DFT-r2SCAN run on cubic Ir₆Zr₂B (Fm-3m, #225) finished: cell volume per atom = 15 Å³ per atom